Calculated properties

HSE06 hybrid DFT run on Li3Mg2Hf2O6N (space group C2/m, No. 12) finished: theoretical electronic band gap = 3.81 eV
r2SCAN+U run on Pt2CrTiO6 (space group C2/m) (remark: the magnetic order is undecided) finished: net magnetic moment μ = 0.30 μB per atom
r2SCAN meta-GGA run on NbV2In (space group Fm-3m, No. 225) finished: enthalpy of formation = -0.15 eV per atom
r2SCAN meta-GGA run on zinc-blende GaP (space group F-43m) finished: theoretical electronic band gap = 1.84 eV; vs lab value: band gap 2.26 eV (cubic, 300 K)